Computed values

zinc-blende GaAs (F-43m), Ga on As's site next to interstitial H, charge 0, spin 1/2, about Cs symmetry, nucleus: H with 2 Ga at 1.66 to 1.69 Å, part of the defect, 1.69 Å from the atom with the most spin / hybrid DFT (HSE06) / smallest-magnitude principal value of the ¹H hyperfine tensor: -0.75 MHz / intermediate-magnitude principal value of the ¹H hyperfine tensor: -10.4 MHz / ¹H A-tensor principal component of greatest magnitude: -14.6 MHz
wurtzite AlN (P63mc), Ti on Al's site next to interstitial H, charge +1, spin 1/2, about Cs symmetry, nucleus: H with 1 N at 1.03 Å, part of the defect, 3.16 Å from the atom with the most spin / hybrid DFT (HSE06) (remark: this charge is never the stable one) / smallest-magnitude principal value of the ¹H hyperfine tensor: -2.97 MHz / intermediate-magnitude principal value of the ¹H hyperfine tensor: -8.37 MHz / ¹H A-tensor principal component of greatest magnitude: -12.5 MHz
cubic yttrium oxide, H–Zr complex (H_i–Zr_Y), charge -1, spin 1/2, on the Y site with 6 O at a mean 2.28 Å, about C1 symmetry, nucleus: H with 4 Y at 2.28 to 2.35 Å and 5 O at 2.53 to 2.60 Å, part of the defect, 4.43 Å from the atom with the most spin / hybrid DFT (HSE06) / smallest-magnitude principal value of the ¹H hyperfine tensor: -0.55 MHz / intermediate-magnitude principal value of the ¹H hyperfine tensor: -0.62 MHz / ¹H A-tensor principal component of greatest magnitude: 1.04 MHz
zircon-type hafnium silicate, H–La complex (H_i–La_Hf), charge +1, spin 1/2, about C1 symmetry, nucleus: H with 1 O at 0.99 Å and 1 La at 2.64 Å, part of the defect, 6.73 Å from the atom with the most spin / hybrid DFT (HSE06) (remark: the defect's images may have set the spin's place) / smallest-magnitude principal value of the ¹H hyperfine tensor: -0.24 MHz / intermediate-magnitude principal value of the ¹H hyperfine tensor: -0.32 MHz / ¹H A-tensor principal component of greatest magnitude: 0.59 MHz